| formula | case | method | shortest bond from adsorbate C to surface Mo [Å] |
|---|---|---|---|
| CH3/Mo(110), clean surface | non-dissociative adsorption, θ = 0.89 nm⁻² | rev-vdW-DF2 | 2.29 |